Calculated properties

Q: What does HISS give for the osmium interstitial (Os_i) in diamond cubic elemental silicon (M_tot = 1 μ_B at q = +1, M_tot = 2 μ_B at q = 0)?
A: The mass-weighted displacement ΔQ between the charge states (+1/0) is 0.69 amu^½ Å and the largest displacement of an atom between the charge states (+1/0) is 0.04 Å.

Task: estimate the HISS result for iridium incorporated on the hafnium sublattice (Ir_Hf) in monoclinic hafnium dioxide [P2_1/c] (total magnetic moment 1 μB for q = -4 and 0 μB for q = -5, metastable configuration at q = -5) (remark: one charge is never the lowest (negative U); an unsure charge correction).
Answer: mass-weighted displacement ΔQ between the charge states (-4/-5) 4.45 amu^½ Å and largest displacement of an atom between the charge states (-4/-5) 0.25 Å

Task: estimate the HISS result for the hydrogen interstitial next to phosphorus incorporated on the silicon sublattice (H_i–P_Si) in 4H-carborundum (Si_h site, net magnetic moment 0 μB at q = +2 and 1 μB at q = +1, not the lowest-energy form but a metastable one at q = +2) (remark: one charge is never the lowest (negative U); the pair isn't bound at some charges).
Answer: mass-weighted displacement ΔQ between the charge states (+2/+1) 4.32 amu^½ Å and largest displacement of an atom between the charge states (+2/+1) 1.30 Å

Q: What does r²SCAN give for the silver interstitial (Ag_i) in beta-trisilicon tetranitride (M_tot = 1 μ_B at q = -2, M_tot = 0 μ_B at q = -3) (remark: one charge is never the lowest (negative U))?
A: The mass-weighted displacement ΔQ between the charge states (-2/-3) is 1.17 amu^½ Å and the largest displacement of an atom between the charge states (-2/-3) is 0.11 Å.